First-principles data

Formula  Symmetry  Case  Theory  Remark  Result
Sc-doped polar orthorhombic ZrO$_2$ (Pca2₁) with Sc on 6.25% of cation sites and charge-compensating vacancies on 1.56% of O sites  -  film orientation (001), biaxial strain -1%, one Zr$_{30}$Sc$_2$O$_{63}$ SQS, switching path: uniform, via tetragonal  PBEsol  not checked against measurements  switching barrier 30.4 meV per formula unit; energy of the reversed state relative to the start, with the dopants left in place 4.3 meV per formula unit; spontaneous polarization (half the charge switched along c) 53.3 μC/cm²
CH$_2$CCH(ads) → CH$_2$C(ads) + CH(ads) on NiSi(010) (Ni–Si termination, axis order b < a < c)  -  -  optB88-vdW//rev-vdW-DF2  the same calculation in rev-vdW-DF2 missed its lab check  activation barrier from the adsorbed reactant 1.73 eV
NaAlGe  P4/nmm  geometry optimized at the r²SCAN level  r2SCAN  -  ballistic conductance per area (across the (001) plane) 0.0170 ×10¹⁵ S/m²; ballistic conductance per area (across the (100) plane) 0.0844 ×10¹⁵ S/m²; ballistic conductance per area (across the (110) plane) 0.0938 ×10¹⁵ S/m²; ballistic conductance per area (across the (101) plane) 0.0757 ×10¹⁵ S/m²; ballistic conductance per area (across the (111) plane) 0.0876 ×10¹⁵ S/m²
HfO$_2$ (monoclinic, (001) orientation) on SiO$_2$ (amorphous)  -  O atom (bonded to 2 Si at 1.62 to 1.64 Å with an angle of 135°; 5.5 Å from the defect's centre; 3.7 Å into the amorphous SiO2 from the interface) at an O vacancy (charge -1; spin moment 1 μB; 0.5 Å into the monoclinic HfO2 from the interface) in a stack  r²SCAN ΔSCF on HSE06 geometries  atoms' shifts narrowly missed their lab check; one small model of the interface; the mean of any spin-split line  core-level O 1s binding-energy shift (relative to the same atom without the defect) -0.56 eV
4-atom Pd cluster on bare β-Mo$_2$N(001)  -  not reacted with the substrate  r²SCAN+rVV10  this method missed its lab check; the slab's magnetism may be an artefact  energy of the heaped or upright form less the flat-lying form 2.12 eV
bare Ru(0001) as against amorphous SiO$_2$ with 4.1 × 10¹⁴ OH/cm²  -  initial uptake of (ethylcyclopentadienyl)(pyrrolyl)ruthenium after the inhibitor acetylacetone (enol) (100 Pa; a full layer wherever it stays), partial pressure of the precursor: 10 Pa  transition-state theory on optB88-vdW//r²SCAN+rVV10 (no better than guessing on published processes)  r2SCAN+rVV10 missed its lab check on sticking probabilities; first steps on ideal surfaces, not a film's selectivity; one patch of a glass that a learned potential made; the limits are for a further step that takes 1 s or no time; the slab has a lower form; this approach missed its lab check on selectivity; uptake on Ru(0001) is rough; uptake on SiO2 is rough  lower limit of log10 of the uptake rate on Ru(0001) over that on SiO2 (250 °C) -14.2; upper limit of log10 of the uptake rate on Ru(0001) over that on SiO2 (250 °C) -11.8
W  Pm-3n  Cu on W's site, the lowest of the inequivalent sites  RPBE on r²SCAN geometries  not checked against measurements  solution energy (against bulk Cu) 1.19 eV
amorphous In-Ga-Zn oxide (In:Ga:Zn = 2:1:2)  -  In atom (neighbours O at 2.03, 2.06, 2.08 and 2.08 Å; nearest metal Zn at 3.03 Å), defect-free, quenched sample 4  LAK ΔSCF on r²SCAN geometries  not checked against measurements; a learned potential made the glass  core-level In 3d binding-energy shift (relative to its element's mean in the defect-free film) 0.15 eV